Simulation summary

the lithium manganese chloride LiMnCl3 (space group R-3) was studied in HSE06 hybrid DFT, where its theoretical band gap Eg equals 5.2 eV.
At2Cl2Cs2Pb (space group I4/mmm) was studied in r²SCAN+rVV10, where its Cs-site Vzz equals 0.82 ×10²¹ V/m², its EFG asymmetry parameter η at the Cs site equals 0.00, its abs(CQ) for Cs equals 0.068 MHz, its highest Cs NQR frequency equals 0.014 MHz, its Pb-site Vzz equals -22.6 ×10²¹ V/m² and its EFG asymmetry parameter η at the Pb site equals 0.00.